Compound; System; Method; Remark; Band composition (share of the assigned motion) [%]
amorphous SiO2 with 4.1 OH/nm²; "band of the bend of OH bonded to Si (mixed with the Si-O stretch of OH bonded to Si; 3 modes per cell) at the reacting site after the step O-H* + O-HfCl3* → (O)2HfCl2* + HCl (earlier: HfCl4 binds at O-H and loses Cl as HCl), lateral cell size 1.5 nm²"; r²SCAN+rVV10; "one small patch, and a learned potential made the glass; the product may have lower forms; less sure, as it couples to atoms that were held"; 63
Si(110) covered with hydrogen except at the reacting site; "band of the rock of GeH2 bonded to Ge and Si (mixed with the rock of GeH3 bonded to Ge; one mode per cell) at the reacting site after the step Ge2H6(g) → Ge2H5* + H* (at two bonded surface atoms (bare Si and bare Si)), lateral cell size 1.3 nm²"; r²SCAN+rVV10; "the product may have lower forms; less sure, as it couples to atoms that were held"; 63
β-Si3N4(0001) (NH2: 6.0 nm⁻², NH: 6.0 nm⁻²); "band of the antisymmetric deformation of CH3 bonded to C (mixed with the antisymmetric deformation of CH3 bonded to N; 3 modes per cell) at the reacting site before the step N-Hf(NH2)(NEtMe)2* + NH3 → N-Hf(NH2)2(NEtMe)* + HNEtMe (earlier: Hf(NEtMe)4 binds at N-H and loses NEtMe as HNEtMe, then NH3 replaces the grafted group's NEtMe with NH2, releasing HNEtMe), lateral cell size 1.5 nm²"; r²SCAN+rVV10; -; 68